Computed values

Task: estimate the r2SCAN+rVV10 on rescaled PBEsol geometries result for a kink in the step along [-111] on the (211) surface of Mo [Im-3m] (unreconstructed, from the vicinal (15 5 8) and (15 7 10) surfaces with kinks 8.1 Å apart and terraces 10.6 and 11.6 Å wide, mean of its two sorts of kink) (remark: this method missed its lab check; not converged with the slab's thickness or the k-mesh).
Answer: kink formation energy 297 meV, mean distance between thermal kinks (estimated at 25 °C for independent kinks) 14000 nm, mean distance between thermal kinks (estimated at 200 °C for independent kinks) 200 nm and mean distance between thermal kinks (estimated at 400 °C for independent kinks) 23 nm

Task: estimate the r2SCAN+rVV10 on rescaled PBEsol geometries result for a kink in the A-type step on the (111) surface of Ir (iridium) [Fm-3m] (non-reconstructed (15 13 23) vicinal model, 12.2 Å between kinks, 8.9 Å terraces) (remark: this method missed its lab check; not converged with the slab's thickness or the k-mesh).
Answer: kink formation energy 267 meV, mean distance between thermal kinks (estimated at 25 °C for independent kinks) 4400 nm, mean distance between thermal kinks (estimated at 200 °C for independent kinks) 95 nm and mean distance between thermal kinks (estimated at 400 °C for independent kinks) 14 nm

Q: What does PBEsol give for a kink in a ledge lying along [1-11] on the (110) surface plane of Ta (tantalum metal) [Im-3m] (from the unreconstructed (13 11 -4) vicinal surface, kink spacing 9.5 Å, terrace width 9.6 Å) (remark: not checked against measurements; not converged with the slab's thickness or the k-mesh; depends on the convention for the step's length, here its perpendicular projection)?
A: The kink formation energy (of one of its two sorts of kink) is 182 meV.